At the r²SCAN+rVV10 level, cubic Ca$_{3}$PbSe$_{3}$S (space group Pm$\bar{3}$m) shows a hydrogenic donor binding energy of 8.6 meV, an a$_{B}$* of a hydrogen-like donor of 36.9 angstrom and an ε$_{static}$ (point-charge screening) of 21.1. At the r²SCAN+rVV10 level, orthorhombic Mg$_{6}$Cd$_{2}$S$_{7}$Cl$_{2}$ (space group Immm) shows a hydrogenic donor binding energy of 48.1 meV, an a$_{B}$* of a hydrogen-like donor of 10.4 angstrom and an ε$_{static}$ (point-charge screening) of 14.4.